Simulation summary

At the TASK level, carbon substituting for oxygen together with added hydrogen near the amorphous SiO2/amorphous InGaZnO4 interface (distance from interface 2 into the amorphous InGaZnO4: 2.2 Å) (remark: one site in one model; one charge is only metastable; the glass itself may hold the carrier; the passivant doesn't stay bonded at the defect; includes a wider rearrangement of the stack; an unsure charge correction; the same calculation in HSE06 missed its lab check) shows a (+5/+4) charge transition level above the VBM of amorphous InGaZnO4 of 3.04 eV.

At the HSE06 level, oxygen interstitial near the heterointerface of an amorphous Al2O3 film on amorphous InGaZnO4 (depth of 5.0 Å in amorphous Al2O3 from interface 2, 1 O neighbor(s) in charge state +2, 3 Al neighbor(s) in charge state -2) (remark: one site in one model; a metastable level; the glass itself may hold the carrier; its depth differs with its charge; this method missed its lab check) shows a (+1/0) charge transition level above the VBM of amorphous InGaZnO4 of 0.88 eV, a (+1/0) charge transition level below the CBM of amorphous InGaZnO4 of 1.74 eV, a (+1/0) charge transition level above the VBM of amorphous Al2O3 of 0.58 eV and a (+1/0) charge transition level below the CBM of amorphous Al2O3 of 4.86 eV.